Simulation summary

PBEsol on rescaled r2SCAN geometries (VASP) gives interstitial He at the I3 (T2) stacking fault on (0001) in germanium (Ge) (P63/mmc, hexagonal) (charge 0, relative to its lowest site in the bulk) (remark: not checked against measurements) an E_seg (0.0 Å from the fault midplane, coordinated by 6 Ge) of -0.006 eV.
PBEsol on rescaled r2SCAN geometries (VASP) gives Ga on Si's site at the intrinsic stacking fault on (111) in Si (Fd-3m) (charge 0, with its carrier, as in a heavily doped crystal, relative to its site in the bulk) (remark: not checked against measurements; may be wrong, to judge by measurements) a segregation energy in a hexagonally stacked layer 0.4 Å from the fault centre of -0.107 eV and a segregation energy in a hexagonally stacked layer 2.8 Å from the fault centre of -0.086 eV.
r2SCAN (VASP) gives Na occupying an interstitial site at a (111) extrinsic fault in gallium arsenide (GaAs) (F-43m, cubic) (charge +1, relative to its lowest site in the bulk on the polar fault's lower-energy side) (remark: not checked against measurements; uncertain by about 0.005 eV from the potential step across the fault) a site energy at 0.4 Å from the fault center toward the cation face, next to 4 As of 0.143 eV, a site energy E_site for a position adjacent to 4 Ga and 6 As, offset 0.4 Å from the middle of the fault toward the anion-polar face of -0.027 eV, a site energy E_site for a position adjacent to 3 As and 3 Ga, offset 3.2 Å from the middle of the fault toward the cation-polar face of -0.435 eV, a site energy E_site for a position adjacent to 4 Ga and 6 As, offset 6.2 Å from the middle of the fault toward the cation-polar face of -0.016 eV and a site energy at 9.4 Å from the fault center toward the anion face, next to 4 As of 0.166 eV.
PBEsol on rescaled r2SCAN geometries (VASP) predicts that As substituting for Al at the (111) coherent twin boundary in aluminum (Al) (Fm-3m, cubic) (relative to its site in the bulk) (remark: not checked against measurements) has a segregation energy in a hexagonally stacked layer 0.0 Å from the fault centre of -0.066 eV and a site energy at 2.3 Å from the fault center (cubic stacking) of -0.036 eV.
r2SCAN (VASP) predicts that Cu_i at the (0001) quadruple Shockley-type stacking fault (4,4) in silicon carbide (SiC) (P63mc, hexagonal) (4H polytype, Zhdanov numbers counted towards the Si face, charge +1, relative to its lowest site in the bulk on the polar fault's lower-energy side) (remark: not checked against measurements; uncertain by about 0.01 eV from the potential step across the fault) has a site energy E_site for a position adjacent to 4 Si and 6 C, offset 4.7 Å from the middle of the fault toward the cation-polar face of 1.778 eV, a site energy E_site for a position adjacent to 4 Si and 6 C, offset 12.3 Å from the middle of the fault toward the cation-polar face of 1.863 eV, a site energy E_site for a position adjacent to 4 Si and 6 C, offset 12.8 Å from the middle of the fault toward the anion-polar face of 1.612 eV, a site energy at 12.9 Å from the fault center toward the cation face, next to 4 C of 0.252 eV and a site energy at 14.8 Å from the fault center toward the anion face, next to 3 C of 0.319 eV.